1. HfZrO₄ (hafnium zirconate) in #7, Ta–Sc complex (TaHf–ScHf), polar orthorhombic phase, Hf and Zr in alternate (001) planes, charge +1, spin 1/2, about C1 symmetry, nucleus: O with 1 Sc at 2.16 Å, 1 Hf at 2.25 Å and 1 Zr at 2.27 Å, with the most spin: DD-PBE0 on HSE06 geometries isotropic ¹⁷O hyperfine coupling a -41.8 MHz, axial ¹⁷O hyperfine coupling b (A∥ = a + 2b) -117 MHz, quadrupole coupling eQVzz/h of ¹⁷O -13.4 MHz, net spin on the atom (in its Voronoi cell) 0.782 electrons
2. HfO₂ (hafnium(IV) oxide) in #29, Ti–N complex (TiHf–NO), charge 0, spin 1/2, on the O site with 3 Hf at a mean 2.10 Å, about C1 symmetry, nucleus: O with 3 Hf at 2.11 to 2.21 Å and 1 Ti at 2.28 Å, 2.68 Å from the atom with the most spin: PBEsol on HSE06 geometries (remark: this charge is never the stable one; the electron may be partly the host's own) isotropic ¹⁷O hyperfine coupling a -15.2 MHz, axial ¹⁷O hyperfine coupling b (A∥ = a + 2b) -6.96 MHz, quadrupole coupling eQVzz/h of ¹⁷O -2.15 MHz, net spin on the atom (in its Voronoi cell) 0.045 electrons
3. α-aluminum(III) oxide, Zn–Zn complex (ZnAl–ZnAl), charge -1, spin 1/2, about C1 symmetry, nucleus: O with 3 Al at 1.83 to 1.96 Å and 1 Zn at 2.14 Å, 2.48 Å from the atom with the most spin: HSE06 (remark: HSE06, which gave the structure, may spread the hole too far) isotropic ¹⁷O hyperfine coupling a -20.3 MHz, axial ¹⁷O hyperfine coupling b (A∥ = a + 2b) -22.1 MHz, quadrupole coupling eQVzz/h of ¹⁷O 2.16 MHz, field-gradient asymmetry η 0.30, net spin on the atom (in its Voronoi cell) 0.129 electrons, net s spin on the atom (in its PAW sphere) 0.004 electrons
4. alpha-quartz SiO2 in P3221, S on O's site next to a vacancy of O, charge +1, spin 1/2, about C1 symmetry, nucleus: O with 2 Si at 1.61 to 1.62 Å, 3.19 Å from the atom with the most spin: r2SCAN on HSE06 geometries (remark: this charge is never the stable one; in a test radical the isotropic part was over 25% off the all-electron value) isotropic ¹⁷O hyperfine coupling a -15.2 MHz, axial ¹⁷O hyperfine coupling b (A∥ = a + 2b) -1.98 MHz
5. monoclinic ZrO2 in P21/c, Ga on Zr's site next to Nb on Zr's site, charge +1, spin 1/2, about C1 symmetry, nucleus: O with 1 Ga at 1.91 Å and 2 Zr at 2.04 to 2.15 Å, 2.74 Å from the atom with the most spin: HSE06 (remark: a lower, rearranged state exists) isotropic ¹⁷O hyperfine coupling a -3.94 MHz, axial ¹⁷O hyperfine coupling b (A∥ = a + 2b) -3.95 MHz, quadrupole coupling eQVzz/h of ¹⁷O -2.48 MHz, field-gradient asymmetry η 0.19, net spin on the atom (in its Voronoi cell) 0.020 electrons, net s spin on the atom (in its PAW sphere) 0.001 electrons
6. monoclinic gallium sesquioxide, Sr-for-Ga substitution (SrGa), charge +2, spin 3/2, on the Ga site with 6 O at a mean 2.00 Å, about Cs symmetry, nucleus: O with 3 Ga at 1.92 to 2.07 Å, 5.18 Å from the atom with the most spin: r2SCAN on HSE06 geometries (remark: a lower, rearranged state exists; a state with opposed spins is lower; the ground state is unsure; in a test radical the isotropic part was over 25% off the all-electron value) isotropic ¹⁷O hyperfine coupling a -30.9 MHz, axial ¹⁷O hyperfine coupling b (A∥ = a + 2b) -22.4 MHz
7. MgO in Fm-3m, S on O's site, charge +1, spin 1/2, about D2h symmetry, nucleus: O with 6 Mg at 2.10 to 2.14 Å, 3.0 Å from the atom with the most spin, mean of 8 alike: HSE06 isotropic ¹⁷O hyperfine coupling a -1.60 MHz, axial ¹⁷O hyperfine coupling b (A∥ = a + 2b) -3.40 MHz, quadrupole coupling eQVzz/h of ¹⁷O -0.56 MHz, field-gradient asymmetry η 0.54, net spin on the atom (in its Voronoi cell) 0.018 electrons, net p spin on the atom (in its PAW sphere) 0.017 electrons
8. cubic Y2O3 in Ia-3, Ge on Y's site next to interstitial O, charge +2, spin 1/2, on the Y site with 6 O at a mean 2.28 Å, about C1 symmetry, nucleus: O with 4 Y at 2.23 to 2.34 Å, 2.73 Å from the atom with the most spin: r2SCAN on HSE06 geometries (remark: in a test radical the isotropic part was over 25% off the all-electron value) isotropic ¹⁷O hyperfine coupling a -13.5 MHz, axial ¹⁷O hyperfine coupling b (A∥ = a + 2b) -13.3 MHz